Computed values

rock-salt AlN, at 15 GPa by r2SCAN -> lattice constant a 3.969 Å, density 4.356 g/cm³, mean distance to the nearest neighbour 1.984 Å, shortest distance from Al to its first shell of neighbours 1.984 Å, longest distance from Al to its first shell of neighbours 1.984 Å, change in volume -4.779 %; vs measured: AlN (2H, P63mc) at ambient pressure: density = 3.26 g/cm³; AlN (rocksalt, Fm-3m) at ambient pressure: a = 4.04 Å
Ba3SrO4 (Cmmm) by MS0 -> volume 20 Å³ per atom